{"formula": "calcium zinc oxide (Ca₃ZnO)", "sg": "Pm3̄m", "case": "+2% biaxial strain in (110), no Poisson relaxation", "xc": "HISS", "near-Fermi-level density of states (DOS, window half-width ≈ 0.2 eV) [states/eV per atom]": 0.407, "ΔE vs. the undeformed cell [meV atom⁻¹]": 6.206, "⟨σ∥⟩ (tension positive) [GPa]": 2.177}
{"formula": "As₂S₃", "sg": "P1̄", "case": "+2% biaxial strain in (001), no Poisson relaxation", "xc": "GLLB-SC", "computed Eg^dir [eV]": 3.479, "observed": "unstrained As2S3 (phase not stated): smallest direct gap 2.8 eV (single crystal, absorption)"}
{"formula": "Al4CO4", "sg": "Cmc21", "case": "+6.75% shear strain between [010] and [100]", "xc": "DFT (r2SCAN)", "electron band mass [m0]": 0.39}
{"formula": "La3Au2Sn4", "sg": "C2/m", "xc": "HSEsol", "computed E_gap [eV]": 0.00}
{"formula": "NbVBr6", "sg": "Fm-3m", "xc": "DFT-PBEsol", "net magnetic moment μ [Bohr magnetons per atom]": 0.24}
{"formula": "indium gallium zinc oxide (InGaZnO₄)", "sg": "R3m", "case": "+1.5% biaxial strain in (101̄0), no Poisson relaxation", "xc": "DFT (r2SCAN)", "ΔE vs. the undeformed cell [meV atom⁻¹]": 6.009, "⟨σ∥⟩ (tension positive) [GPa]": 5.573}
{"formula": "intermetallic SrMgPd₄Sn₂", "sg": "R3̄m", "xc": "DFT-PBEsol", "near-Fermi-level density of states (DOS, window half-width ≈ 0.2 eV) [states/eV per atom]": 0.448}
{"formula": "zinc aluminum gallium oxide (Zn₄AlGaO₇)", "sg": "P6₃/mmc", "case": "+3% biaxial strain in (0001), no Poisson relaxation", "xc": "DFT-PBEsol", "electron band mass [m0]": 0.19}
{"formula": "LaAg2Cd2", "sg": "I4/mmm", "case": "on the lattice of LaAg2Sn2", "xc": "DFT (r2SCAN)", "computed E_gap [eV]": 0.00}
{"formula": "C₈H₁₂S₄", "sg": "P1̄", "case": "at 1.5 GPa", "xc": "r2SCAN+D3(BJ)", "volume per atom [A^3/atom]": 9.9}
{"formula": "indium selenide (In₂Se)", "sg": "Fmm2", "case": "at 1.5 GPa", "xc": "TM", "remark": "doubtful: it relaxed to a cell whose proportions differ from the given one's by over 8%", "volume per atom [A^3/atom]": 23.8}
{"formula": "WInOBr4", "sg": "C2/m", "case": "-4.5% biaxial strain in the (100) plane", "xc": "BEEF-vdW", "near-Fermi-level density of states (DOS, window half-width ≈ 0.2 eV) [states/eV per atom]": 0.802}
{"formula": "intermetallic NbRu₂CoAl₂", "sg": "Pmma", "xc": "DFT-PBEsol", "near-Fermi-level density of states (DOS, window half-width ≈ 0.4 eV) [states/eV per atom]": 0.381, "electron spin polarization in an energy window around EF [%]": -0.35, "maximum atom-resolved spin moment [μ_B]": 0.092}
{"formula": "CaK2Se2", "sg": "P-3m1", "xc": "r2SCAN+D3(BJ)", "remark": "doubtful: it includes the strain energy of another functional's geometry", "enthalpy of formation [eV per atom]": -1.58}
{"formula": "SiSe₂", "sg": "P3̄m1", "xc": "DFT (LDA)", "computed E_gap [eV]": 0.33, "observed": "SiSe2 (phase not stated): band gap 2.4 eV"}
{"formula": "copper molybdenum selenide (CuMoSe₄)", "sg": "P1", "case": "P1-type order, 67% pairs of dissimilar atoms", "xc": "DFT (LDA)", "remark": "doubtful: it includes the strain energy of another functional's geometry", "enthalpy of formation [eV per atom]": -0.18}